First-principles data

Calculations on a (100) film of MnAu3 (about 8 Å thick) with r2SCAN meta-GGA yield a total magnetic moment per atom of 1.16 μB per atom.

With DFT (PBEsol), we obtain for the Co2Pt2NiAl (010) surface (No. 12) (3.7-Å-thick slab) a total magnetic moment per atom of 0.73 μB per atom.

With rVV10, we obtain for an atomically thin sheet of MnNb2S6 (No. 12) (2-layer-thick film) (remark: not the ground state) a total magnetic moment per atom of 0.32 μB per atom.

Calculations on W4Mn3Cr5Ge2Si2 (Fmm2) with DFT-LDA yield a total magnetic moment per atom of 0.22 μB per atom.